free-standing (110)-cut slab of CaF₂-type CeO2 (Fm-3m) containing 8 cation planes, after adsorption of 1 H2O per 42 Å² on each of the two surfaces | LDA on r2SCAN+rVV10 geometries (remark: not checked against measurements; sensitive to the arrangement of H) | absolute vacuum-level difference between the two surfaces: 0.05 eV
amorphous InGaZnO_x (In/Ga/Zn molar ratio 4/1/1), O atom (bonded to 2 In, 1 Ga and 1 Zn; 2.54 Å from the defect) at an O vacancy holding one H (charge +1; as H on metal; the missing O was bonded to 2 In, 1 Ga and 1 Zn; nearest metals Ga at 2.0 Å, Zn at 2.2 Å, In at 2.4 Å, In at 2.6 Å and In at 2.8 Å) | HSE06 on r2SCAN geometries (remark: such values missed their lab check; a learned potential made the glass) | ¹⁷O NMR quadrupolar coupling parameter C_Q: 2.79 MHz
wurtzite ZnO with In on 4.17% of the cation sites and compensating vacancies on 2.08% of the cation sites, stress-free, one quasi-random Zn45In2O48 cell, uniform polarization reversal through the layered hexagonal structure | r2SCAN meta-GGA (remark: the same calculation in r2SCAN+rVV10 missed its lab check; real films switch at far lower fields) | ideal coercive field from the steepest point of the switching energy profile, forward: 15.0 MV/cm | intrinsic coercive field for backward switching, from the steepest slope of the energy path: 15.9 MV/cm
pristine am-InGaZnO4 surface, Al atom (in C4H10Al; bonded to 2 C, and to 2 O of the surface) of reacted AlEt3 (split into C4H10Al (on O) and C2H5 (on Ga)), θ = 0.86 nm⁻² | r2SCAN+rVV10 (remark: one small patch, and a learned potential made the glass; other products may be lower) | smallest bonded Al–C distance: 1.97 Å | largest bond length d(Al–C): 1.99 Å | d_min(Al_ads–O_surf): 1.76 Å | maximum Al–O bond distance to the substrate: 1.87 Å | z − z(top heavy atom of the adsorbate-free surface): -0.1 Å
a Ge dangling bond (backed by two Si and one Ge) near the interface of SiO2 on relaxed Si0.5Ge0.5(001), 0.9 Å into the Si0.5Ge0.5 from interface 1, total charge 0, reaction: Ge• + H2O → Ge-OH + H | HSE06 hybrid DFT (remark: one path at one site in one model; the released atom ends up bonded, not free; not checked against measurements) | relative energy of the initial state (zero: separated neutral dangling bond and H2O gas molecule): 0.04 eV | saddle-point energy relative to the neutral dangling bond and H2O at infinite separation: 1.08 eV
regular Si-Si bond with added H and OH near the interface of SiO2 on Si(001) (model 2), Si side of interface 1, d = 1.9 Å | HISS (remark: one site in one model; shallow levels aren't counted; a lower structure may be missing) | defect charge stable across the Si bandgap: 0.00 e
Al segregant at the Ta-terminated Mo(110)/WC-type TaN(0001) coincidence interface, areal solute density 1/1.05 nm⁻², commensurate 15:14 surface cells, θ = 0.4°, ε(TaN) = 1.4%, -0.7% | DFT (PBEsol) (remark: not checked against measurements; an idealized interface, with no sites tried inside the TaN) | lowest segregation energy, referenced to a substitutional site in bulk Mo (negative values favour segregation): -0.13 eV
an O vacancy near the interface of monoclinic ZrO2(001) on amorphous SiO2, 1.5 Å into the monoclinic ZrO2 from interface 1, at a site bonded to 3 Zr | HSE06 hybrid DFT (remark: one site in one model; one charge is only metastable; this method missed its lab check) | trap level E_t(-1/-2) above E_V of monoclinic ZrO2: 5.50 eV | (-1/-2) charge-state transition energy measured downward from the bottom of the monoclinic ZrO2 conduction band: -0.30 eV | (-1/-2) charge transition level above the a-SiO2 VBM: 6.04 eV | (-1/-2) charge transition level below the CBM of amorphous SiO2: 1.43 eV
reaction Ni(tmeda)* → Ni* + tmeda* on δ-Ni2Si(100), tmeda: tetramethylethylenediamine | non-spin-polarized r2SCAN+rVV10//rev-vdW-DF2 (remark: the same calculation in rev-vdW-DF2 missed its lab check; these minima needn't be the lowest) | forward barrier height from the neighbouring reactant-side minimum to the transition state: 1.013 eV | reverse barrier from the local minimum just after the transition state: 0.889 eV
(001)-oriented Rh2Si surface (#62), outer planes as cut: Si/Rh/Rh/Si at depths of 0.0/0.7/1.5/2.1 Å, axes: 5.5 × 3.9 × 7.4 Å | optB88-vdW//rev-vdW-DF2 (remark: not checked against measurements) | specific surface energy (at mid-range chemical potentials): 2.39 J/m2
step in which adsorbed CH2C(O)CHC(CH)O and adsorbed O react to give adsorbed CH2C(O)CHC(C)O and adsorbed OH on Mo(111) | harmonic transition-state theory on rev-vdW-DF2 (remark: this method missed its lab check on barriers) | log10 of the forward rate coefficient in s⁻¹ per surface site at 200 °C, for unit coverages of the reactants: 3.2 | log10 of the forward rate coefficient in s⁻¹ per surface site at 300 °C, for unit coverages of the reactants: 4.9 | log10 of the forward rate coefficient in s⁻¹ per surface site at 400 °C, for unit coverages of the reactants: 6.1 | log10 of the backward rate constant in site⁻¹ s⁻¹ at 300 °C and unit coverages: 3.3
polar orthorhombic (Pca21) HfO2 with La on 12.5% of the cation sites and W on 6.25% of the cation sites, stress-free, one quasi-random Hf26La4W2O64 cell, uniform polarization reversal with the polar and spacer layers swapping roles | r2SCAN+rVV10 (remark: not checked against measurements) | E_reversed − E_initial (dopants fixed in place): 14.0 meV per formula unit | switched charge density along c divided by two (P_s): 44.8 μC cm⁻²
Sc(CH3C(O)CHC(CH2)O)(acac)2 adsorbed on Al/Sc-terminated Al3Sc(111), acac: acetylacetonate | rev-vdW-DF2 | net QTAIM charge on the adsorbate: -3.94 e | work-function difference between the surface with and without the adsorbate, one adsorbate per 2.03 nm²: -0.92 eV | highest adsorbate normal-mode frequency (harmonic approximation): 3108 cm⁻¹
As-doped 2H-WS2 (P63/mmc) with 1% of S sites substituted (3.7×10²⁰ cm⁻³), layered bulk, periodic dopants (q = 0), undoped r2SCAN+rVV10 cell, w/o SOC | TASK on r2SCAN+rVV10 geometries (remark: not checked against measurements) | zone-folding-corrected Fermi velocity ratio v_F(doped)/v_F(undoped band): 0.98 | unfolded spectral weight at the Fermi wave vector k_F: 90 % | As contribution to the band at the Fermi level: 1.9 % | pre-doping band weight on the replaced atom at E_F: 0.3 %
SiClF3 adsorbed on the Si-terminated (112) surface of tetragonal WSi2 | optB88-vdW//rev-vdW-DF2 (remark: the same calculation in rev-vdW-DF2 missed its lab check on binding energies) | harmonic Gibbs free energy of adsorption at 10 Pa and 200 °C: 0.80 eV | harmonic Gibbs free energy of adsorption at 10 Pa and 300 °C: 1.03 eV | harmonic Gibbs free energy of adsorption at 10 Pa and 400 °C: 1.25 eV
Pt/Ru(0001) (single adatom, 1 ML H in fcc hollows) | r2SCAN+rVV10 (remark: a lower site may have been missed; the adatom is metastable, as it's lower once it enters or rearranges the surface) | shortest distance to an H atom at the most stable adsorption site: 1.87 Å | perpendicular height over the clean surface's highest atom, in the most favorable site: 1.10 Å | Bader charge at the preferred adsorption site: -0.16 e | adatom local spin magnetic moment, magnitude, by Hirshfeld analysis at the energetically most favourable site: 0.00 μ_B
H-covered GaN(0001) surface, reaction H* + H* → H2(g) (recombinative desorption) at two neighbouring top atoms (In-H and Ga-H), fractional H surface coverage 0.75, slab supercell with 1.05 nm² surface area per side | r2SCAN+rVV10 | d(H–H) at the TS (bond formed): 0.85 Å | d(In–H) at the TS (bond cleaved): 2.28 Å | d(Ga–H) at the TS (bond cleaved): 1.90 Å | lower-bound estimate of the transition structure's imaginary frequency: 170 cm⁻¹
gas-phase reaction MgCl(SMe) → MgCl + SMe | a collision-limit estimate on ωB97M-V//PBE0-D3(BJ) (remark: not checked against measurements) | log10 of the upper limit to the high-pressure-limit rate constant (s⁻¹) at 200 °C: -17.3 | log10 of the upper limit to the high-pressure-limit rate constant (s⁻¹) at 300 °C: -11.3 | log10 of the upper limit to the high-pressure-limit rate constant (s⁻¹) at 400 °C: -7.0
amorphous Al2O3 with 7.2 OH/nm², reaction O-H* + Ru(EtCp)2 → O-Ru(EtCp)* + EtCpH (Ru(EtCp)2 = bis(ethylcyclopentadienyl)ruthenium) at a full inhibitor layer of ethanol (bound by EtOH + OH* → C2H5O* + H2O; 5.4 per nm²), less one molecule per cell,, cell footprint 1.11 nm², gas pressure set to 10 Pa | transition-state theory on rev-vdW-DF2//r2SCAN+rVV10 (remark: not checked against measurements; no saddle was found; one patch of a glass that a learned potential made; the products lie above the transition state; the slab has a lower form; with estimated vibrations) | log10 γ (γ = reaction probability per collision) at 250 °C: -24.7
cubic calcium fluoride, vanadium substitutional on Ca | HSE06 hybrid DFT (remark: this method missed its lab check on levels) | spectral width of the emission at room temperature (h⁺ capture, initial q = 0): 0.87 eV
iridium (Ir) (#225), substrate-free layer, 0.67 nm thick, parallel to the (111) plane, slab of 3 atomic layers, ordered F adlayer (7.8 atoms/nm²) on the top surface | PBEsol on rescaled r2SCAN geometries | DOS(E_F) normalised by the number of atoms in the conductor: 1.05 states/(eV atom)
β-dimolybdenum nitride | DFT (PBEsol) (remark: not checked against measurements; the phonons aren't converged; the lattice has imaginary phonons at 295 K in one or more functionals) | (ρ₀λ)_a, constant mean free path: 7.45 ×10⁻¹⁶ Ω m² | ρλ along the c axis at constant λ: 8.33 ×10⁻¹⁶ Ω m² | (ρ₀λ)_avg, average over transport directions, constant mean free path: 7.72 ×10⁻¹⁶ Ω m²
zinc oxide (ZnO), Ag-S pair (AgZn–SO), charge +3, atom: O with 1 S at 1.62 Å and 1 Zn at 2.14 Å, 1.6 Å from the defect | r2SCAN ΔSCF (remark: such values missed their lab check) | initial-state O 1s binding-energy shift with respect to the pristine crystal: 3.07 eV
gallium nitride (GaN), La substitutional on Ga (LaGa), uncharged | HSE06 hybrid DFT (remark: from a small supercell, whose images affect the defect strongly) | minimum principal value of the onsite force-constant tensor Φ_ii of the lanthanum atom: 17.3 eV/Å² | intermediate principal value of the onsite force-constant tensor Φ_ii of the lanthanum atom: 18.4 eV/Å² | largest eigenvalue of the on-site force-constant matrix of La: 18.4 eV/Å²